PBE gives monoclinic Ca4PAsI2 in No. 12 an enthalpy of formation of -1.46 eV atom⁻¹. PBE+D3(BJ) predicts that rhombohedral MgSbSe3 in No. 148 has an enthalpy of formation of -0.47 eV atom⁻¹. LDA gives orthorhombic In2Ga2AlP5 in No. 44 (remark: doubtful: it includes the strain energy of another functional's geometry) an enthalpy of formation of -0.35 eV atom⁻¹. PBE gives rhombohedral CdIn4As4S in No. 160 an enthalpy of formation of -0.31 eV atom⁻¹.